First-principles data

1. ordered WSe0.5Te1.5 (space group No. 156): HSE06@PBE calculated band gap 1.00 eV
2. scandium indium aluminum oxide (ScIn2AlO6) (space group No. 146), biaxially strained by +2.4% in the (0001) plane: HSE06 calculated band gap 4.17 eV
3. WMo3SeTe7 (space group P3m1): rVV10 calculated band gap 0.49 eV
4. strontium lead zirconium oxide (SrPbZr2O6) (space group No. 121): AM05 calculated band gap 3.35 eV
5. Li2TiF6 (lithium hexafluorotitanate) (space group No. 136), biaxially strained by -3% in the (001) plane: HSE06 calculated band gap 6.69 eV
6. GeSi5 (space group No. 8), biaxially strained by -1.2% in the (001) plane: PBEsol calculated band gap 0.25 eV
7. palladium iridium silicide (PdIrSi) (space group No. 38): PBE calculated band gap 0.00 eV
8. Mn6IrPt intermetallic (space group No. 187): PBEsol calculated band gap 0.00 eV
9. ordered PbS0.2Se0.4Te0.4 (space group No. 160): LAK calculated band gap 0.99 eV
10. strontium titanium tin oxide (Sr2TiSnO6) (space group No. 225): HSEsol calculated band gap 4.68 eV
11. yttrium indium gallium nitride (Y3In2GaN6) (space group No. 99): r²SCAN calculated band gap 0.87 eV
12. zirconium titanium nitride (ZrTi6N7) (space group No. 12): PBEsol calculated band gap 0.00 eV